Task: estimate the r2SCAN meta-GGA result for the (111) surface of Sc6Ru7Al16 (Fm-3m) (ending in 3 Al over Al).
Answer: work function 4.22 eV

Task: estimate the r2SCAN meta-GGA result for the (100) surface of Sr2Pt3AuSi4 (P-4m2) (ending in SrPt2Si2 over SrPtAuSi2).
Answer: work function 3.88 eV